{"compound": "tetragonal cesium tetrabromopalladate(II) (Cs2PdBr4)", "space_group": "P4/mmm", "method": "r2SCAN+rVV10", "band gap change under 1% in-plane tensile strain [meV]": 4}